{"compound": "baddeleyite-type hafnium dioxide", "system": "fluorine–yttrium complex (F_O–Y_Hf), most stable configuration of each charge state", "method": "DD-r2SCAN", "remark": "the supercell may bias an open shell's anisotropy; not checked against measurements", "slope of defect formation energy vs. (001) biaxial tensile strain, charge state -1, Fermi level at VBM [meV/%]": -148, "strain sensitivity of the charged-state formation energy at the VBM, q = -1, uniaxial tensile stress along [100], signed per unit tensile strain [meV/%]": -121}